First-principles data

Zr₂Ti₄NbN₇ (space group Immm)
functional: r2SCAN+rVV10
D(E) averaged from about 0.4 eV below to about 0.4 eV above EF: 0.409 states/eV per atom